First-principles data

formula, space group, system, theory, result
Pt5Au4, I4/mmm, "(110) surface, 12.0 Å film", HSE06, work function φ 5.51 eV
Zr2Al3, Fdd2, "indium-on-aluminum substitution (10-fold site), 1 in 18", LDA, DOS within ~0.4 eV of E_F 0.591 states/eV per atom
BaFeCoP2 (100) surface, I-4m2, 5.6 Å film, r²SCAN, magnetic moment 0.44 Bohr magnetons per atom
NbPt3Al2 (110) surface, P4/mmm, 8.0 Å film, HSEsol+SOC, DOS within ~0.2 eV of E_F 0.457 states/eV per atom